Computed values

formula, space group, method, theoretical energy band gap [eV]
AgMgY2, "P4/mmm, tetragonal", HISS, 0.00
Rb4SeTe, R-3m, rSCAN, 2.08